Computed values

PBE gives cesium lead trifluoride in I4/mcm a structural energy difference relative to the Pm-3m form of -5.03 meV per atom.